Computed values

r²SCAN gives interstitial H near the interface of Al2O3 on As-terminated In0.5Ga0.5As(001) (9.2 Å into the In0.5Ga0.5As from interface 1, the upper As-terminated (001) face of In0.5Ga0.5As against Al2O3, bonded to 1 As + 1 In at charge +1, bonded to 1 Ga at charge -1) (remark: one site in one model; one charge is only metastable; its depth differs with its charge; the same calculation in HSE06 missed its lab check) a thermodynamic charge transition level ε(+1/-1) referenced to the In<sub>0.5</sub>Ga<sub>0.5</sub>As valence band maximum of 0.54 eV and a thermodynamic charge transition level ε(0/-1) referenced to the In<sub>0.5</sub>Ga<sub>0.5</sub>As valence band maximum of 0.25 eV.